DFT results

## (130)-oriented scandium monosilicide surface (space group Cmcm), outer planes as cut: Sc/Si/Si/Sc at depths of 0.0/0.4/1.7/2.1 Å, axes: 4.0 × 9.9 × 3.7 Å
rev-vdW-DF2 results
remark: not checked against measurements
WF: 3.45 eV

## Ru(2 ML)/Rh(111) (pseudomorphic)
RPBE results
remark: the added element's arrangement is assumed
WF: 4.71 eV

## Mo3In surface alloy on Mo(110), confined to the top layer
DFT-PBEsol results
remark: the added element's arrangement is assumed
WF: 4.61 eV

## (111)-oriented scandium trialuminide surface, L12 structure, unreconstructed
RPBE on rescaled PBEsol geometries results
remark: not checked against measurements
WF: 4.20 eV

## Cu(100) with Ni in a quarter of its top layer
RPBE results
remark: the added element's arrangement is assumed
WF: 4.43 eV

## (110)-oriented zirconium disilicide surface (space group Cmcm), outer planes as cut: Zr/Zr/Si/Si at depths of 0.0/0.8/1.3/2.0 Å, axes: 3.7 × 14.8 × 3.7 Å
RPBE//rev-vdW-DF2 results
remark: not checked against measurements
WF: 3.22 eV
expt.: ZrSi2 (Cmcm): work function 3.95 eV

## TiN (space group Fm-3m), (3 -1 1) surface, unreconstructed, vicinal to (100), second lowest-energy edge termination in PBEsol at midway chemical potentials, whose least coordinated atom is Ti with 3 neighbours, with 0.5 fewer N atoms per period than the crystal and its terraces would have
RPBE on rescaled PBEsol geometries results
remark: not checked against measurements
WF: 3.22 eV

## cobalt (space group P6_3/mmc), (0001) cleavage through a layer of interstitial C, Γ_C = 4.78 nm⁻² (1 per 4 primitive 2D cells), cell charge q = 0, cut between atomic planes spaced by 1.98 Å, post-cleavage state with C on the geometry-optimized surface
DFT-PBEsol results
WF (of the face with C): 5.60 eV

## CoSi2, (221) surface, fluorite structure, unreconstructed, terrace ending in a whole Si-Co-Si layer, vicinal to (111), second lowest-energy edge termination in PBEsol at midway chemical potentials, whose least coordinated atom is Si with 4 neighbours, with 1 more Si atom per period than the crystal and its terraces would have
RPBE on rescaled PBEsol geometries results
remark: not checked against measurements
WF: 4.99 eV

## MoSi2 (space group I4/mmm), (101) surface, outer planes as cut: Si/Si/Mo/Si at depths of 0.0/1.0/2.0/3.0 Å, axes: 3.2 × 3.2 × 7.9 Å
rev-vdW-DF2 results
remark: not checked against measurements
WF: 5.75 eV
expt.: MoSi2 (I4/mmm): work function 4.5 eV (approximate mid-value of reported values)

## (101)-oriented Rh2Si surface (space group Pnma), outer planes as cut: Si/Rh/Rh/Si at depths of 0.0/0.4/1.2/1.5 Å, axes: 5.5 × 3.9 × 7.4 Å
r2SCAN+rVV10//rev-vdW-DF2 results
remark: not checked against measurements
WF: 4.66 eV

## (001)-oriented vanadium trialuminide surface (space group I4/mmm), outer planes as cut: AlV/Al2/AlV/Al2 at depths of 0.0/2.1/4.1/6.2 Å, axes: 3.8 × 3.8 × 8.3 Å
optB88-vdW//rev-vdW-DF2 results
remark: not checked against measurements
WF: 4.58 eV